1. HgPdRbCsI6 in I-4m2, tetragonal: DFT (LDA) CBM effective mass 0.44 m_0